{"formula": "amorphous Al₂O₃ surface with F at an areal density of 7.2 atoms/nm²", "case": "F atom (in F3Si; bonded to Si; one of 2 alike) of reacted SiF4 (split into F3Si (on Al, F and O) and F (on Al)), coverage 0.90 per nm²", "xc": "PBEsol ΔSCF on r2SCAN+rVV10 geometries", "remark": "its lab check passed, but had no case like this; one small patch, and a learned potential made the glass; the surface is metastable, as it has a lower form; other products may be lower", "core-level F 1s binding energy (from the vacuum level of the adsorbate-free surface, calibrated to one measured line) [eV]": 693.37}